Calculated properties

Cs$_2$PtTe$_2$S (P2$_1$/m) by r2SCAN+rVV10 => shear modulus 11 GPa, Young's modulus 29 GPa
cesium chromium selenide (CsCrSe) (P4/nmm) by r2SCAN+rVV10 => net moment 0.00 μB per atom
Zr2ZnN (P63/mmc), neutral N vacancy by DFT-r2SCAN => change of the net moment by a vacancy 0.00 μB
tantalum sulfide (Ta$_3$S$_4$) (P3m1) by r2SCAN+rVV10 => net moment 0.00 μB per atom